Computed values

Ta4CN3 (Pm-3m) was studied in DFT-r2SCAN, where its E_form equals -0.91 eV per atom.

Within DFT-r2SCAN, lanthanum hafnium oxide (La6HfO12) (R-3) is found to have a total magnetic moment per atom of 0.11 μB/atom.

Within DFT-r2SCAN, lithium terbium sulfide (LiTbS2) (R-3m) is found to have a r2SCAN electron-phonon coupling constant λ at a doping of 0.05 holes per atom of 0.212, a logarithmic average frequency of the Eliashberg function α²F(ω) from r2SCAN with 0.05 doped holes per atom of 16.3 meV, a superconducting critical temperature Tc at a hole doping of 0.05 per atom (anisotropic theory, r2SCAN) of 0.0 K and a superconducting critical temperature Tc at a hole concentration of 0.05 per atom in r2SCAN of 0.0 K.

Within DFT-r2SCAN, iron cobalt silicide (Fe8Co2Si) (C2/m) is found to have a maximum local magnetic moment of 2.81 μ_B, a net magnetization of 2.27 T, a modulus of the electron spin polarization P(EF) of 24 % and an energy by which FM order is favored over the best competing order of 79 meV per magnetic atom.

NaLi2Pb3 intermetallic (P6/mmm) was studied in DFT-r2SCAN, where its volume equals 27.6 Å3/atom.

Nb8In (I4/mmm) was studied in isotropic Eliashberg theory in r2SCAN, where its isotropic Eliashberg Tc (r2SCAN, SOC-corrected where applicable) equals 9.1 K.

Within r2SCAN+U, MgMn2(PO4)2 (P21/c) is found to have a total magnetic moment per atom of 0.00 μB/atom.

PbSb2O6-type CaSb2O6 (P-31m) (gap: G0W0, wavelength: 193, period: 100, width: 30, height: 150) was studied in r2SCAN+rVV10 with the gap of G₀W₀@r2SCAN, with independent particles, where its film n at 193 nm equals 2.13 and its extinction coefficient k of the film at 193 nm equals 0.11.

Within DFT-r2SCAN, Sc3Pt2In3 intermetallic (Cmcm) is found to have a shear modulus of elasticity of 26 GPa and an E-modulus of 72 GPa.

Within derived from displacements and Berry phases for the dielectric response (r2SCAN), barium iridium oxide (Ba3IrO6) (C2/m) is found to have a lowest IR-active phonon frequency of 92 cm⁻¹.

yttrium bismuth telluride (Y4BiTe3) (I4/mmm) was studied in r2SCAN+D4, where its second-largest principal plasma energy ħω_p as a fraction of the largest equals 1 and its total solar absorptance of a smooth, flat surface equals 52 %.

Within DFT-r2SCAN, a (001) slab of wollastonite (calcium metasilicate) (P-1) is found to have an E_vac − E_VBM of 6.09 eV.

Within strained cells' levels (r2SCAN, without spin-orbit coupling), aluminum monoselenide (P63/mmc) is found to have a deformation potential E_def of the valence band of 4.2 eV.

Within DFT-r2SCAN, ThGeS (I4/mmm) is found to have an E_form of -1.59 eV per atom.

C54-titanium disilicide was studied in r2SCAN, from the optical spectrum, where its conduction-electron plasma energy equals 5.32 eV. Experiment gives it a plasma energy of 4.2 eV (optical).

LiAu3Sn4 (P63mc) was studied in DFT-r2SCAN, where its E_form equals -0.25 eV per atom.

Within DFT-r2SCAN, Na4HgIn3 intermetallic (P-4m2) is found to have an E_form of -0.26 eV per atom.

Within phonons alone in PBEsol, at 300 K, β′-MgAg is found to have an electron MFP at room temperature of 25.8 nm.

beta-yttrium disilicate was studied in DFT-r2SCAN, where its density equals 4.01 g/cc, its energy relative to the most stable decomposition products equals -23 meV/atom and its atomization energy per atom equals 6.91 eV per atom. Experiment gives it a density of 4.05 g/cm³ (keiviite, monoclinic, thortveitite group).

The (011) surface of SrGa2Se4 (Cccm) was studied in r2SCAN+rVV10, where its surface formation energy equals 0.37 J/m^2.

Within DFT-r2SCAN, rubidium silver chromium chloride (Rb2AgCrCl6) (Fm-3m) is found to have a shear modulus of elasticity of 13 GPa and an E-modulus of 35 GPa.

Within DFT-r2SCAN, magnesium mercury selenide (MgHg3Se4) (P-43m) is found to have an E_form of -0.55 eV per atom.

Within DFT-r2SCAN, loellingite iron diarsenide is found to have a total magnetic moment per atom of 0.00 μB/atom.

Within DFT-r2SCAN, Mn4Fe2Ga3 (I4/mmm) is found to have a volume of 13.6 Å3/atom.